crystal; space group; method; result
CuZn2TeO6; #14; r²SCAN+U; "quadrupole coupling size (Zn) 11.0 MHz; highest NQR line (Zn) 3.13 MHz; field gradient Vzz (Te) -5.61 ×10²¹ V/m²; field gradient's asymmetry (Te) 0.93"
KLa2PtO5; P4/mbm; DFT-r2SCAN; "quadrupole coupling size (La) 58.7 MHz; highest NQR line (La) 12.5 MHz"
SrZr2Se4; #63; r²SCAN+rVV10; "quadrupole coupling size (Zr) 13.1 MHz; highest NQR line (Zr) 3.68 MHz"
LaMgPH2; #99; DFT-r2SCAN; "quadrupole coupling size (H) 0.022 MHz; highest NQR line (H) 0.019 MHz"
Sr2Pt4ZnSn3; P-4m2; DFT-r2SCAN; "quadrupole coupling size (Zn) 11.2 MHz; highest NQR line (Zn) 3.36 MHz"
Nb2VSi2; #127; DFT-r2SCAN; "quadrupole coupling size (V) 1.35 MHz; highest NQR line (V) 0.289 MHz; field gradient Vzz (Si) 1.43 ×10²¹ V/m²; field gradient's asymmetry (Si) 0.04"
Ti2IrPdCu2Al2; #115; DFT-r2SCAN; "quadrupole coupling size (Pd) 11.8 MHz; highest NQR line (Pd) 3.55 MHz; field gradient Vzz (Al) 0.35 ×10²¹ V/m²; field gradient's asymmetry (Al) 0.73; quadrupole coupling size (Al) 1.24 MHz; highest NQR line (Al) 0.343 MHz"
CoGaGe2; #63; DFT-r2SCAN; "quadrupole coupling size (Ga) 49.0 MHz; highest NQR line (Ga) 26.6 MHz; field gradient Vzz (Ge) 4.50 ×10²¹ V/m²; field gradient's asymmetry (Ge) 0.01; quadrupole coupling size (Ge) 21.3 MHz; highest NQR line (Ge) 3.55 MHz"
CuMnI4; #82; r²SCAN+U+rVV10; "quadrupole coupling size (Mn) 6.12 MHz; highest NQR line (Mn) 1.84 MHz; field gradient Vzz (I) -24.0 ×10²¹ V/m²; field gradient's asymmetry (I) 0.93; quadrupole coupling size (I) 400 MHz; highest NQR line (I) 107 MHz"
BaSrAuGe2Si; #69; DFT-r2SCAN; "quadrupole coupling size (Sr) 11.6 MHz; highest NQR line (Sr) 1.86 MHz; field gradient Vzz (Ge) 6.77 ×10²¹ V/m²; field gradient's asymmetry (Ge) 0.74; quadrupole coupling size (Ge) 32.1 MHz; highest NQR line (Ge) 5.10 MHz"
ScRuPdZn; #47; DFT-r2SCAN; "quadrupole coupling size (Ru) 65.7 MHz; highest NQR line (Ru) 17.6 MHz; field gradient Vzz (Pd) -8.56 ×10²¹ V/m²; field gradient's asymmetry (Pd) 0.63; quadrupole coupling size (Pd) 137 MHz; highest NQR line (Pd) 38.4 MHz"
CePdZn; #62; DFT-r2SCAN; "quadrupole coupling size (Zn) 7.23 MHz; highest NQR line (Zn) 2.04 MHz"
NiCrCl6; P-31m; r²SCAN+U+rVV10; "quadrupole coupling size (Cr) 5.07 MHz; highest NQR line (Cr) 2.53 MHz; field gradient Vzz (Cl) -15.8 ×10²¹ V/m²; field gradient's asymmetry (Cl) 0.37; quadrupole coupling size (Cl) 31.2 MHz; highest NQR line (Cl) 16.0 MHz"
HfTi4Nb2; #166; DFT-r2SCAN; "quadrupole coupling size (Nb) 0.722 MHz; highest NQR line (Nb) 0.120 MHz"
Sc3In3UTe8; #166; r²SCAN+rVV10; "quadrupole coupling size (In) 17.8 MHz; highest NQR line (In) 2.82 MHz"
Mg2InBi; #123; r²SCAN+rVV10; "quadrupole coupling size (In) 136 MHz; highest NQR line (In) 22.6 MHz; field gradient Vzz (Bi) -30.5 ×10²¹ V/m²; field gradient's asymmetry (Bi) 0.00; quadrupole coupling size (Bi) 311 MHz; highest NQR line (Bi) 51.8 MHz"